Task: estimate the GGA-PBEsol result for a neutral vacancy on the O sublattice (V(O)) in corundum-type indium oxide (30-atom cell, O-rich growth conditions) (remark: doubtful: it includes the strain energy of another functional's geometry).
Answer: formation enthalpy 3.88 eV

Task: estimate the LAK result for a neutral Zr vacancy (site 1 of 2) in HfZr3O8 (I-42m) (24-atom cell, from the pure elements) (remark: doubtful: it includes the strain energy of another functional's geometry).
Answer: formation enthalpy 18.47 eV

Q: What does GGA-PBEsol give for a neutral vacancy on the O sublattice (v(O)) (site 1 of 8) in NaV3O8 (sodium trivanadate) (P21/m) (48-atom supercell, elemental reference states)?
A: The formation enthalpy is 3.87 eV.

Q: What does r2SCAN meta-GGA give for a neutral vacancy on the Te sublattice (V(Te)) in a sheet of GaGeTe (gallium germanium telluride) (24-atom supercell, elemental reference states) (remark: doubtful: it includes the strain energy of another functional's geometry)?
A: The formation enthalpy is 2.80 eV.

Task: estimate the GGA-PBEsol result for a neutral Ge vacancy (site 2 of 5) in Ge7Si (Amm2) (32-atom cell, Ge-rich).
Answer: formation enthalpy 2.43 eV

Task: estimate the GGA-PBE result for neutral Ir on the W site (Ir(W)) in WIrO4 (I41md) (24-atom supercell, elemental reference states).
Answer: formation enthalpy 2.58 eV

Task: estimate the optB88-vdW result for a neutral vacancy on the Mo sublattice (V(Mo)) (site 1 of 2) in ordered W0.25Mo0.75Te2 (Imm2) (24-atom supercell, elemental reference states) (remark: doubtful: it includes the strain energy of another functional's geometry).
Answer: formation enthalpy 2.75 eV

Q: What does GGA-PBE give for a neutral Si self-interstitial (Si(i)) in ordered Ge0.25Si0.75O2 (C2) (24-atom supercell, elemental reference states) (remark: doubtful: it includes the strain energy of another functional's geometry)?
A: The formation enthalpy is 1.71 eV.